Simulation summary

bond-breaking step that turns adsorbed CH3CCH into adsorbed CH3CC plus hydrogen adatom on Al/Ir-terminated IrAl(110) by optB88-vdW//rev-vdW-DF2 (remark: the same calculation in rev-vdW-DF2 missed its lab check) -> activation barrier from the adsorbed reactant 1.58 eV, energy of the transition state relative to the gas-phase reactant -0.97 eV
orthorhombic ScPtGa (Pnma, orthorhombic), crystal structure from r2SCAN, cell edges b, a, c in order of increasing length by r2SCAN + spin-orbit coupling -> mean Fermi velocity 5.58 ×10⁵ m/s
OH/H-terminated Si(100)-(2×1) (one of each per dimer, all OH on the same side of the dimer row), butanethiol adsorbed, A = 1.18 nm² per cell by r2SCAN+rVV10 -> shortest distance from the molecule's S to the surface's H 2.19 Å, shortest distance from the molecule's H to the surface's O 2.10 Å
bare (001) surface of monoclinic HfO2, C atom (bonded to 2 H, C and S) of intact adsorbed EtSH, surface coverage 0.95 nm⁻² by r2SCAN+rVV10 (remark: the surface is metastable, as it has a lower form; at best metastable, as a reacted form is lower) -> bond length C-H 1.09 Å, bond length C-C 1.52 Å, bond length C-S 1.83 Å, height above the adsorbate-free surface's top heavy atom 2.4 Å
gas-phase ion-pair formation e⁻ + NiPr → iPr⁻ + N⁺ + e⁻, parent molecule: isopropylnitrene by ωB97M-V//ωB97X-D3(BJ) (remark: not checked against measurements) -> thermochemical threshold energy at 0 K 17.96 eV
a-TiO2 with an OH site density of 4.1 sites/nm², reaction C5H13O3Si* + H2O → C5H14O3Si + OH* at a full inhibitor layer of trimethoxy(propyl)silane (bound by Si(nPr)(OMe)3 + H* → SiC5H13O2* + CH4O; 2.0 per nm²), A = 1.46 nm² per cell by r2SCAN+rVV10 (remark: one patch of a glass that a learned potential made; the reference surface relaxed to a lower form) -> length of the new O-Ti bond in the product 1.82 Å
adatom of Ti on free-standing pentagonal monolayer PdSe2 by r2SCAN+rVV10 (remark: an unsure charge correction; such values missed their lab check) -> transition level above valence band (-1/-2) 2.19 eV, transition level below conduction band (-1/-2) -0.58 eV, transition level relative to the vacuum level (-1/-2) -3.42 eV
isolated neutral Tc–Au atom pair, lowest electronic state found, unrestricted calculation by scalar-relativistic CCSD(T) (remark: unlike r2SCAN's) -> net number of unpaired spins (1.5 Å apart) 2